DFT results

r2SCAN+SOC run on Mg3La3Au2In in P-62m, (10-10) surface, 19.6 Å film finished: theoretical bandgap energy = 0.0 eV